DFT results

Formula & Symmetry & System & Functional & Remark & Surface energy [J/m2] & lab value \\
\hline
Fe (iron) & Fm-3m, No. 225 & (001) slab, 3.4 Å thick & LDA & doubtful & 4.08 & Fe (δ, Im-3m): mean surface energy 1.91 J/m² (at melting point, in argon, zero creep) \\
rutile tungsten dioxide(100) & - & 7.5 Å thick & PBE & - & 1.56 & - \\
AlGa2P3(100) & I-4m2, No. 119 & 5.8 Å thick & PET-MAD-S 1.6+D3(BJ) (machine-learned potential) & - & 1.13 & - \\
NiFeF4(010) & Cmmm, No. 65 & 6.7 Å thick & PET-OMat-S (machine-learned potential) & - & 0.58 & - \\
TiZrN2(11-20) & R-3m, No. 166 & 7.8 Å thick & r2SCAN & - & 2.80 & - \\
PdCoSi2(100) & P2_1, No. 4 & 9.3 Å thick & MACE-MPA-0 (machine-learned potential) & - & 1.11 & - \\
NbTa2HfO8(010) & Imm2, No. 44 & 3.5 Å thick & PET-MAD-S 1.6 (machine-learned potential) & - & 1.44 & - \\
PtCuAl4 & Cmme & (110) surface, 6.6 Å film & EAM (force field) & - & 1.30 & - \\
Ag2O3 (silver(III) oxide) & Fdd2, No. 43 & (010) slab, 12.8 Å thick & MACE-MPA-0+D3(BJ) (machine-learned potential) & - & 1.08 & - \\
GaNi2As(100) & Pmn2_1, No. 31 & 10.4 Å thick & vdW-DF2 & doubtful: it includes the strain energy of another functional's geometry & 0.91 & - \\
zinc-blende aluminum nitride(110) & - & 9.3 Å thick & PBE & doubtful: it includes the strain energy of another functional's geometry & 2.30 & - \\
GaAlAsBi(11-20) & R3m, No. 160 & 8.6 Å thick & LDA & doubtful: it includes the strain energy of another functional's geometry & 0.53 & - \\
Zn3CdO4(11-20) & P3m1, No. 156 & 8.4 Å thick & SevenNet-l3i5+D3(BJ) (machine-learned potential) & - & 0.98 & - \\
RuO2 (ruthenium dioxide) & P4_2/mnm, No. 136 & (001) slab, 6.2 Å thick & r²SCAN+rVV10 & doubtful: it includes the strain energy of another functional's geometry & 2.22 & - \\
SnAg2BaSe4(010) & I222, No. 23 & 3.7 Å thick & PET-OMAD-S (machine-learned potential) & - & 0.25 & - \\
Ta3Ge4Si2(001) & C222, No. 21 & 13.3 Å thick & PBEsol & - & 2.00 & - \\
Ga5P2As3(11-20) & R3m, No. 160 & 8.0 Å thick & PBE & - & 0.60 & - \\
Pt2Mo-type MoNi2 & Immm & (110) surface, 10.5 Å film & MACE-MPA-0 (machine-learned potential) & - & 2.31 & - \\
RbGeCl3 (rubidium germanium chloride) & P2_1/m, No. 11 & (100) slab, 5.5 Å thick & PBE+D3(BJ) & doubtful: it includes the strain energy of another functional's geometry & 0.21 & - \\
Sn2AuNi(11-20) & P-3m1, No. 164 & 12.5 Å thick & MACE-MPA-0 (machine-learned potential) & - & 0.78 & - \\
ZrPtGe & F-43m & (110) surface, 8.7 Å film & PBE & doubtful: it includes the strain energy of another functional's geometry & 1.86 & - \\
Al4InSb5(11-20) & R3m, No. 160 & 4.4 Å thick & PBEsol & - & 0.49 & - \\
α-bismuth(10-11) & - & 15.1 Å thick & optB86b-vdW & doubtful: it includes the strain energy of another functional's geometry & 0.51 & Bi (phase not stated): mean surface energy 0.521 J/m² (512 K, in vacuum or argon) \\
AlGaP2(11-20) & P3m1, No. 156 & 7.7 Å thick & SevenNet-0+D3(BJ) (machine-learned potential) & - & 0.99 & - \\